First-principles data

When HfNbSn (I4/mmm) is calculated with DFT (r2SCAN), the electronic density of states at the Fermi level N(E_F) is 0.42 per eV per atom.
We ran DFT (r2SCAN) on Y2PdAg6 (C2/m, #12) and found that its Bader volume averaged over Y sites is 15.0 Å^3, its Bader volume averaged over Pd sites is 21.8 Å^3 and its Bader volume averaged over Ag sites is 20.5 Å^3.
When Na6CdBr6Cl2 (Fm-3m, #225) is calculated with r²SCAN+rVV10, the energy separation ΔE to the next valence band is 0.00 eV.
We ran r²SCAN+rVV10 on Fr2MnTiS4 (Fddd, #70) and found that its energy separation to the next valence band of the same spin is 0.08 eV.